Computed values

calcium nitride fluoride (Ca₂NF) (Fd-3m), (001) facet, 7.4 Å thick layer / PBEsol+D3(BJ) / calculated Eg^dir 1.766 eV
Cu₂Au₃ (Fmmm) / HSE / atomic volume 15.4 Å³/atom
Cr4N (Fdd2), (010) surface, 4.6 Å film / GGA-PBEsol (remark: doubtful) / calculated band gap Eg 0.00 eV
AlGa₂(001) surface (P4/mmm), 12.2 Å thick layer / PET-MAD-S 1.6 (machine-learned potential) / surface energy σ 0.70 J m⁻²
ilmenite-type zinc metagermanate, iron at the zinc position, substituted fraction x = 1/8 / HSE (remark: doubtful) / calculated widest band gap in the vicinity of the Fermi level 1.974 eV
MnPt₇Ge₂Bi₂ (I4/mmm), neutral manganese on the germanium site, supercell of 24 atoms / HSE / total spin magnetic moment of the cell 14.05 Bohr magnetons / maximum spin magnetic moment on a single atom 4.445 Bohr magnetons
RuUB₄(010) surface (Cmmm), 14.0 Å thick layer / r²SCAN+SOC / vacuum work function 3.18 eV
hexagonal diamond elemental silicon, cadmium at a substitutional site, substituted fraction x = 1/48 / r²SCAN / energy of substitution 2.39 eV
Sn₃AlCa₄(101) surface (I4/mcm), 5.3 Å thick layer / GGA-PBEsol / surface energy σ 0.78 J m⁻²
PdIrSi₂(010) surface (Pmc2₁), 6.1 Å thick layer / HSE / DOS within ~0.2 eV of EF 0.174 states/eV per atom
NiMoSrP₂ (I-4m2), neutral molybdenum on the nickel site, supercell of 25 atoms / HSE / DOS within ~0.4 eV of EF 0.373 states/eV per atom
calcium silicon nitride (CaSiN₂) (I-42d), (110) facet, 9.2 Å thick layer / MS1 / E_vac − E_CBM 1.32 eV
Nb5Se4 (I4/m), Rh substituting for Nb (12-fold site), 1 in 15 / r²SCAN / energy of substitution 0.48 eV
CaSrF₂ (R-3m) / GGA-PBEsol / atomic volume 22.5 Å³/atom
Sn₂Cu₅Ag (Pmm2) / LDA / DOS within ~0.4 eV of EF 0.255 states/eV per atom
NiMgSi(100) surface (P4/nmm), 5.8 Å thick layer / WC / surface energy σ 1.50 J m⁻²
orthorhombic cadmium orthostannate, bromine at the oxygen position (5-fold site), 12.5% Br doping / r²SCAN / average distance from the dopant site to its 5 nearest neighbors 2.968 angstrom / lattice volume change on a per-atom basis 18.59 %
GaIr₂Ca₂Si (P4mm) / HSE12 / atomic volume 20.4 Å³/atom
HfZr4TiSi4 (P4/m), neutral B interstitial, 30-atom cell, from the pure elements / LDA (remark: doubtful: it includes the strain energy of another functional's geometry) / formation energy -1.11 eV
NiNb₂(100) surface (I4/mcm), 12.3 Å thick layer / HSEsol / vacuum work function 3.63 eV
Au₂NiMo (P4mm), neutral molybdenum on the nickel site, supercell size: 32 atoms, reference: pure elements / GGA-PBEsol (remark: doubtful: the cells may differ in a second way, such as a distortion that only some of them made, so their differences needn't come from the stated change) / formation energy 0.58 eV
Sn₂CdZnSb₄ (I-4) / GGA-PBEsol / volumetric mass density 5.738 g/cc / ⟨dNN⟩ 2.703 angstrom / a-axis length 6.388 angstrom / length of lattice vector c 12.80 angstrom / Zn–neighbour distance averaged over the 4 closest atoms 2.636 angstrom / Cd–neighbour distance averaged over the 4 closest atoms 2.783 angstrom
Ti₂CPb (C2/m) / BEEF-vdW / atomic volume 16.1 Å³/atom
V₅Ta₅Si₆ (Amm2), neutral nitrogen in an interstitial position, supercell of 32 atoms / optB88-vdW / DOS within ~0.4 eV of EF 0.633 states/eV per atom